First-principles data

We ran r2SCAN on ScTmO2Te (P21/m, #11) and found that its splitting of the top two valence bands is 0.53 eV. When V2BaTeO8 (C2/m, #12) is calculated with r2SCAN, the r²SCAN energy gap without spin-orbit interaction is 1.78 eV.